First-principles data

splitting of Ge(OH)3-OSiH3 (model cluster for the oxide of SiGe) at its Ge–O bond with OH⁻ as the etchant in aqueous medium, no added explicit water, 1 mol L⁻¹ etchant, associative reaction path / ωB97M-V/SMD//B3LYP-D4 (remark: this method missed its lab check; the change with temperature is unreliable; with so few waters the barrier may be far off) / Gibbs energy of activation at 80 °C taken as the largest increase from the reactants or any preceding minimum: 43.0 kJ mol⁻¹ / log10(k_Eyring/s⁻¹) per bond at 80 °C with 1 mol/L etchant: 6.5
CsCl-type RuAl bicrystal with Ti-for-Al substitution at its Σ5 (210)[001] symmetric tilt boundary, areal solute density 2.51 atoms/nm² / r²SCAN + Landauer transport (remark: this method missed its lab check on pure metals' clean boundaries; the solute hardly binds there; the solute's site lies off the boundary plane; may not be converged) / RA_doped − RA_clean: 0.11 fΩ m² / specific resistance: 1.92 fΩ m² / average electron reflection coefficient: 71.9 % / Landauer conductance per unit area: 0.3753 ×10¹⁵ S/m²
O interstitial near the amorphous Al2O3/amorphous InGaZnO4 interface, 4.1 Å into the amorphous InGaZnO4 from interface 2, bonded to 1 Ga + 1 O + 1 Zn at charge 0, bonded to 1 Al + 2 In + 1 Zn at charge -2, Fermi level at the VBM of amorphous InGaZnO4, against O2 molecules / r²SCAN (remark: one site in one model; not converged with the cell's size; its depth differs with its charge; not checked against measurements) / formation energy, charge state -1: 1.62 eV
interstitial H near the interface of amorphous Al2O3 on bixbyite In2O3(001), 0.6 Å into the amorphous Al2O3 from interface 2, bonded to 1 O at charge +1, bonded to 2 Al at charge -1 / HISS (remark: one site in one model; one charge is only metastable; its depth differs with its charge; the same calculation in HSE06 missed its lab check) / +1/-1 ionization level above the VBM of bixbyite In2O3: 4.66 eV
Pmc21 MgZnO2 doped with 1.3×10^21 cm^-3 Si on Mg sites (6.25% substitution), chemically ordered alloy, periodic neutral impurities, r2SCAN lattice of the undoped host / r²SCAN (remark: not checked against measurements) / Δ(EF − E_CBM) on switching on spin-orbit coupling for the pristine host in the rigid-band approximation (RBA) at the same n-type carrier density: -0.001 eV
diamond cubic Si (Fd-3m), S on Si's site next to interstitial N, in its lowest form at each charge / HSE / donor level (+1/0) above Ev: 1.10 eV / pressure dependence of the (+1/0) level above EV, d(ET − EV)/dP: -6 meV/GPa / linear pressure coefficient of E_CBM − ε(+1/0): -12 meV/GPa
unsupported 6-cation-layer Hf0.5Zr0.5O2 (010) slab cleaved from the antipolar Pbca phase, Miller indices referred to a 10.0 × 5.2 × 5.1 Å cell, alternating Hf and Zr planes, clean surface / LDA on r²SCAN+rVV10 geometries (remark: not checked against measurements; it may have no barrier to the lower form; only metastable) / E_surf (mean of both faces): 1.93 J m-2 / energy measured from that of the bulk P21/c monoclinic structure: 536.7 meV per cation / magnitude of the vacuum-level step across the film: 0.82 eV
(101) surface of α-cristobalite SiO2 with 4.9 Q³ silanols per nm², reaction O-GaEt2* + H → O-GaEt(CH2CH2)* + H2 (hydrogen abstraction by a radical; following O-H* + GaEt3 → O-GaEt2* + C2H6; the grafted Ga is bonded to one O and one OH of the surface), simulation cell of area 1.63 nm² / transition-state theory on HSE06-D3(BJ)//r²SCAN+rVV10 (remark: not checked against measurements) / log10 reaction rate (s⁻¹ per free site, from the gas, 1 Torr, 100 °C): 3.8 / log10 reaction rate (s⁻¹ per free site, from the gas, 1 Torr, 200 °C): 4.2 / log10 reaction rate (s⁻¹ per free site, from the gas, 1 Torr, 300 °C): 4.5 / log10 reaction rate (s⁻¹ per free site, from the gas, 1 Torr, 400 °C): 4.7
vacant Si site near the interface of SiO2 on 4H-SiC(11-20), in 4H-SiC, d = 3.8 Å from interface 1, site CN = 4 (C) / HSE (remark: one site in one model; the defect moves or rebonds away from this site; this method missed its lab check) / thermodynamic transition level ε(+2/+1) relative to the 4H-SiC valence band maximum: 1.14 eV / +2/+1 transition level below the CBM of 4H-SiC: 2.00 eV / +2/+1 CTL referenced to the VBM of amorphous SiO2: 3.53 eV / EC − Et (+2/+1, a-SiO2): 3.94 eV / thermodynamic transition level ε(+1/0) relative to the 4H-SiC valence band maximum: 2.02 eV / +1/0 transition level below the CBM of 4H-SiC: 1.11 eV
GaN(10-10) with every surface Ga capped by one NH2 and every surface N by one H, reaction N-H* + InMe3 → N-InMe2* + CH4 (first ligand exchange), simulation cell of area 0.99 nm² / transition-state theory on r²SCAN+rVV10 (remark: this method missed its lab check on barriers; a lower path may exist) / base-10 log of the elementary-step rate constant, in s⁻¹, from the adsorbed initial state at 100 °C: -3.8 / base-10 log of the elementary-step rate constant, in s⁻¹, from the adsorbed initial state at 200 °C: -0.2 / base-10 log of the elementary-step rate constant, in s⁻¹, from the adsorbed initial state at 300 °C: 2.1 / base-10 log of the elementary-step rate constant, in s⁻¹, from the adsorbed initial state at 400 °C: 3.8
hydroxylated cubic bixbyite In2O3(111) (3.4 bridging OH/nm²), C atom (in C2H6GaO; bonded to 2 H, C and Ga) of the adsorbed product of the step O-GaEt2* + H2O → O-GaEt(OH)* + C2H6 (earlier: GaEt3 binds at O-H and loses Et as C2H6), surface coverage 0.56 nm⁻² / r²SCAN on r²SCAN+rVV10 geometries (remark: the product may have lower forms) / Bader charge on C in the ground state: -0.38 e / Q_Bader of C (final state, incl. core-hole charge): -1.17 e / increase in the adsorbate's Bader electron population with the core hole (an overestimate of the charge transfer): 0.17
H_i in a-In-Hf-Zn-O (In:Hf:Zn = 3:1:2), averaged over sites / HSE (remark: a learned potential made the glass; not checked against measurements; some of its traps are shallow in r2SCAN, and may ionise in a larger cell) / energy of a hydroxyl group with two neighbouring trapped electrons, referenced to the hydride (net charge -1): -0.34 eV